Calculated properties

## L11 CuPt
PBE results
volume: 14.0 Å³/atom

## ScBa2BiO6 (space group Fm-3m), P4/mmm order with 100% unlike pairs
r2SCAN+rVV10 results
remark: doubtful: it includes the strain energy of another functional's geometry
energy relative to the P4/mmm order with 33% unlike pairs: -61.62 meV/atom

## trigonal Sn7Si (space group P3m1, #156), +1.5% biaxial strain in the (0001) plane, other dimensions held
r2SCAN results
mean distance to the nearest neighbour: 2.780 Å
shortest distance from Si to its first shell of neighbours: 2.646 Å
longest distance from Si to its first shell of neighbours: 2.763 Å

## rhombohedral InAlGa2O6 (space group R3, #146), -2% biaxial strain in the (0001) plane
PBE results
strain normal to the (0001) plane: 1.468 %

## orthorhombic Co5Y2Si4 (space group Cmce, #64)
PBE results
volume: 14.5 Å³/atom

## tetragonal Ga2InP3 (space group I-4m2, #119), +2.25% shear strain between [100] and [001]
GLLB-SC results
hole mass (harmonic mean over directions): 0.235 m_e

## rock-salt PtH
PBEsol results
volume: 8.9 Å³/atom

## Mo2W2S7Se, nanosheet, +2% biaxial strain in its plane
PBE results
mean distance to the nearest neighbour: 2.438 Å
height between the outermost atoms: 3.295 Å
shortest distance from Mo to its first shell of neighbours: 2.428 Å
longest distance from Mo to its first shell of neighbours: 2.548 Å

## L10 NiFe, at 10 GPa
AM05 results
density of states within about 0.2 eV of the Fermi level: 0.627 states/eV per atom
mean Fermi velocity: 4.351 10⁵ m/s
spin polarisation near the Fermi level: -24.66 %
largest spin moment on one atom: 2.442 μB
measured: Fe0.5Ni0.5 (alloy, Fm-3m) at ambient pressure: ordered moment = 2.6 μB (for Fe, neutron diffraction and magnetometry)

## PtSe2, sheet
HSE06 results
electron affinity: 4.20 eV

## orthorhombic HgMg3O4 (space group Cmmm, #65), -0.75% biaxial strain in the (100) plane
PET-OMAD-S (machine-learned potential) results
energy relative to the unstrained cell: 0.918 meV/atom
mean in-plane stress, positive in tension: -1.885 GPa

## rhombohedral ZnPbTe2 (space group R-3m, #166)
PBE results
volume: 29.7 Å³/atom

## tetragonal Mn2Sb (space group P4/nmm, #129), +3% uniaxial strain along [001]
r2SCAN results
density of states within about 0.4 eV of the Fermi level: 0.603 states/eV per atom
largest spin moment on one atom: 3.828 μB
measured: unstrained Mn2Sb (P4/nmm): ordered moment = 3.9 μB (for Mn, site II, neutron diffraction)

## C15 Zn2Zr, at 4 GPa
WC results
density of states within about 0.2 eV of the Fermi level: 1.261 states/eV per atom

## cubic PbCsCl3
MACE-MPA-0 (machine-learned potential) results
longitudinal speed of sound in a polycrystal: 2.979 km/s
transverse speed of sound in a polycrystal: 1.591 km/s
elastic Debye temperature: 157.3 K
measured: longitudinal speed of sound = 2.594 km/s (cubic perovskite, single crystal, 323 K, isotropic Hill average from single-crystal elastic constants, ultrasonic pulse), transverse speed of sound = 1.166 km/s (cubic perovskite, 323 K, isotropic Hill average from single-crystal constants, pulse ultrasonic elastic constants), Debye temperature = 119 K (cubic perovskite, single crystal, 323 K, from elastic constants, isotropic Hill average from single-crystal elastic constants, ultrasonic pulse)

## tetragonal HfZr2CN2 (space group I4/mmm, #139)
PET-MAD-S 1.6 (machine-learned potential) results
elastic constant C44: 122.2 GPa
Poisson's ratio (Hill average): 0.210
longitudinal speed of sound in a polycrystal: 6.745 km/s
transverse speed of sound in a polycrystal: 4.085 km/s
elastic Debye temperature: 582.9 K

## trigonal Mg2AsCl (space group P3m1, #156), -2.4% biaxial strain in the (0001) plane
PBEsol results
computed band gap: 0.94 eV

## gray As
PET-OMAD-S (machine-learned potential) results
remark: without LO-TO splitting
highest zone-center phonon: 232 cm-1
measured: highest zone-centre phonon = 257 cm⁻¹ (A1g mode, crystalline arsenic, Raman)

## Bi2MnTe4, nanosheet
r2SCAN results
ionization potential: 5.06 eV

## orthorhombic Al3Ru2W3 (space group Pmm2, #25)
PET-OMat-S (machine-learned potential) results
volume: 14.9 Å³/atom

## SnTiSe4, nanosheet
rSCAN results
remark: doubtful
density of states within about 0.2 eV of the Fermi level: 0.176 states/eV per atom

## hexagonal Pt2Si3 (space group P6_3/mmc, #194), -0.75% biaxial strain in the (0001) plane
LAK results
computed band gap: 0.00 eV

## tetragonal TiHf2SiO8 (space group I-4m2, #119), +3.6% shear strain between [110] and [001]
LAK results
hole mass (harmonic mean over directions): 4.446 m_e
energy relative to the unstrained cell: 2.831 meV/atom
shear stress: 2.074 GPa

## W2S3Se, nanosheet
PBEsol results
remark: doubtful
electron affinity: 3.93 eV

## Ni3Zn3GaAs (space group Amm2)
PET-OMat-S (machine-learned potential) results
volume: 13.2 Å³/atom

## cubic Fe4GdMg (space group F-43m, #216)
PET-OMat-S (machine-learned potential) results
remark: not the ground state
lowest optical phonon at the zone centre (negative if imaginary): 128.7 cm⁻¹

## Ti3SiO8 (space group C2/m), -1% biaxial strain in the (001) plane
GW (G0W0@PBE) results
computed band gap: 2.95 eV

## tetragonal ZrHf3O8 (space group I-42m, #121), -3% uniaxial strain along [001]
PBEsol results
mean transverse strain: 0.360 %

## orthorhombic CoSnO2 (space group Pmmm, #47)
PBE results
magnetic moment: 0.00 μB/atom

## rhombohedral HfAl2CaO6 (space group R32, #155), at 2.5 GPa
GLLB-SC results
computed smallest direct gap: 6.786 eV

## tetragonal NbTaO4 (space group P-42_1m, #113)
PET-OMat-S (machine-learned potential) results
lowest optical phonon at the zone centre (negative if imaginary): 109.6 cm⁻¹

## monoclinic Cr3Cu9Lu2As7 (space group Pm, #6)
PBE results
formation energy: -0.25 eV/atom